Simulation summary

| Crystal | Symmetry | Theory | Calculated bandgap energy [eV] |
|---|---|---|---|
| Al2Ga2Sb3As | P3m1 | TASK | 1.05 |
| triclinic PdHf$_2$S$_6$ | P$\bar{1}$, No. 2 | DFT-LDA | 0.55 |